Computed values

RuIr3 (Imm2) was studied in PBEsol, where its average bond length from Ir to its 12 closest atoms equals 2.701 Å.